Calculated properties

ScIn2AlN4 (Cm, No. 8) by DFT-r2SCAN → volume 13.9 Å³/atom
Sc4AlN5 (C2/m, No. 12) by DFT (LDA) → calculated gap between filled and empty levels 0.128 eV
Hf3Se5Te (R3, No. 146) by r2SCAN+rVV10 → mean electron effective mass 0.41 m_e
Pd4Ni2Si3 (Amm2, No. 38), (010)-oriented surface, 5.3 Å thick film by DFT-r2SCAN → work function 4.71 eV
TiMoN2 (P63/mmc, No. 194), (11-20)-oriented surface, 7.2 Å thick film by DFT-PBE → mean distance to the nearest neighbour 2.033 Å, distance between the film's outermost nuclei 5.660 Å, shortest distance between two atoms 1.933 Å
MgCd4STe4 (Cm, No. 8), (010)-oriented surface, 9.1 Å thick film by DFT-PBE → ionization energy 5.53 eV
thortveitite-type Mn2V2O7, (010)-oriented surface, 8.5 Å thick film by DFT-r2SCAN → surface energy 0.75 J/m2
ScBi2FeO6 (R3) by CHGNet 0.3.0 (machine-learned potential) (remark: not the ground state) → shear modulus (Hill average) 38.47 GPa, Young's modulus (Hill average) 100.3 GPa, elastic constant C11 160.3 GPa, elastic constant C12 84.77 GPa, elastic constant C13 50.99 GPa, elastic constant C33 104.9 GPa
LaIrSi3 (I4mm), (100) surface, 6.4 Å film by DFT-PBEsol → work function 4.08 eV
NiAs-type IrSn, (10-10)-oriented surface, 3.5 Å thick film by DFT-PBEsol → mean distance to the nearest neighbour 2.587 Å, distance between the film's outermost nuclei 1.754 Å, shortest distance between two atoms 2.587 Å
Pd2AuSn2 (P3m1, No. 156), In_Sn defect (6-fold site), 1 of 12 replaced by DFT-PBE (remark: doubtful) → density of states within about 0.4 eV of the Fermi level 0.326 states/eV per atom
β-InGaO3, (100)-oriented surface, 12.7 Å thick film by DFT-HSE06 → calculated band gap 3.47 eV; vs expt.: bulk InGaO3 (β-Ga2O3 type, C2/m): band gap 3.3 eV (approximate)